{"compound": "elementary step *CH3C(CH3)NC(CH2)NCH(CH2)CH2 → *CH3C(CH2)NC(CH2)NCH(CH2)CH2 + *H on the Ni/Si-terminated (010) facet of NiSi in the cell setting with b < a < c", "method": "rev-vdW-DF2", "C-H distance in the transition state (breaking bond) [Å]": 1.54, "magnitude of the transition state's imaginary frequency (rigid slab) [cm-1]": 856, "net Bader charge on the adsorbate in the transition state [e]": -2.40, "zero-point correction to the forward barrier [eV]": -0.15}